First-principles data

hexagonal B4 Mg1 V1 (P6/mmm) by DFT (r2SCAN) → magnetic moment per atom 0.00 μB per atom
orthorhombic B4 Hf1 Ta3 (Pmm2) by DFT (r2SCAN) → elastic constant C44 238 GPa, elastic constant C55 207 GPa, elastic constant C66 264 GPa
CuMg14FeO16 (Pmmm) by hybrid DFT (HSE06) → calculated VBM–CBM gap 0.00 eV
Cs2PbMnBr6 (P-3m1) by r²SCAN+U+rVV10 → effective mass of electrons in the (001) plane 1.1 mₑ, electron effective mass along c 2.4 mₑ